compound & space group & case & functional & result \\
\hline
Ag2GaS3 & Cc & Se substituting for S (site 3 of 3), 1 in 24 & r²SCAN+D4 & DOS near E$_F$ (about ±0.4 eV) 0.507 states/eV per atom \\
Mg4RhAu & P2/m & - & MVS & DOS near E$_F$ (about ±0.4 eV) 0.376 states/eV per atom \\
triclinic Ni$_2$Pd$_2$CuAg & P$\bar{1}$, #2 & - & DFT (PBEsol) & magnetic moment per atom 0.2 Bohr magnetons per atom \\
monoclinic Sn$_3$Se$_2$S$_4$ & Cm, #8 & - & rev-vdW-DF2 & enthalpy of formation -0.4 eV atom⁻¹ \\